Simulation summary

| formula | symmetry | case | theory | remark | result |
|---|---|---|---|---|---|
| GaSn | Aem2 | - | r2SCAN meta-GGA | - | density of states within about 0.2 eV of the Fermi energy 0.373 states/eV per atom |
| PdPbO<sub>2</sub> | Imma | uniaxially strained by +1.5% along [001] | DFT (PBEsol) | doubtful | density of states within about 0.2 eV of the Fermi energy 0.070 states/eV per atom |
| GaInPSb | P3m1 | constrained to the InGaAsSb lattice | DFT (PBE) | - | density of states within about 0.2 eV of the Fermi energy 0.156 states/eV per atom; mean Fermi speed 3.222 10⁵ m/s |
| RuHfPb<sub>2</sub>O<sub>6</sub> | I4/m | -1.2% biaxial strain parallel to (110) | DFT (PBE) | - | density of states within about 0.2 eV of the Fermi energy 0.284 states/eV per atom; DOS spin polarization near E<sub>F</sub> -93.16 %; largest atomic spin magnetic moment 1.407 μ_B |
| CoMo<sub>2</sub> | I4/mcm | - | DFT (PBEsol) | - | density of states within about 0.2 eV of the Fermi energy 1.057 states/eV per atom; isotropically averaged Drude plasma energy 4.212 eV; intraband plasma energy for polarisation parallel to the c axis 4.622 eV; ρ<sub>0λ</sub> averaged over transport directions 8.279 10⁻¹⁶ Ω m²; ρλ perpendicular to the c-axis 9.377 10⁻¹⁶ Ω m²; ρλ along the c-axis 6.707 10⁻¹⁶ Ω m² |
| SnSeTe | - | sheet | r2SCAN meta-GGA | - | density of states within about 0.2 eV of the Fermi energy 0.291 states/eV per atom |
| Ir6Pt | R-3m | +1% uniaxial strain along [0001] | DFT (PBE) | - | density of states within about 0.2 eV of the Fermi energy 1.105 states/eV per atom; strain energy per atom 2.278 meV/atom; longitudinal stress in uniaxial tension (+) or compression (−) 4.951 GPa |
| VFeBa<sub>2</sub>O<sub>6</sub> | Pmm2 | - | DFT (PBEsol) | - | density of states within about 0.2 eV of the Fermi energy 0.268 states/eV per atom; DOS spin polarization near E<sub>F</sub> -39.76 %; largest atomic spin magnetic moment 2.911 μ_B |
| ordered Sn<sub>0.6</sub>Ge<sub>0.1</sub>Si<sub>0.3</sub> | Cm | - | r2SCAN meta-GGA | doubtful | density of states within about 0.2 eV of the Fermi energy 0.032 states/eV per atom |
| Cu | Fm-3m | - | DFT-LDA | - | density of states within about 0.2 eV of the Fermi energy 0.287 states/eV per atom; mean Fermi speed 11.19 10⁵ m/s |
| TaTiSi<sub>4</sub> | F222 | uniaxially strained by -0.8% along [100] | DFT (PBE) | - | density of states within about 0.2 eV of the Fermi energy 0.268 states/eV per atom; strain energy per atom 1.079 meV/atom; longitudinal stress in uniaxial tension (+) or compression (−) -2.774 GPa |
| InMg<sub>2</sub>SbO<sub>2</sub> | I4/mmm | under an applied pressure of 4 GPa | DFT (PBEsol) | - | density of states within about 0.2 eV of the Fermi energy 0.154 states/eV per atom |